formula & space group & functional & effective mass of electrons [m0] \\
\hline
KYS2 & R-3m & RPBE & 0.65 \\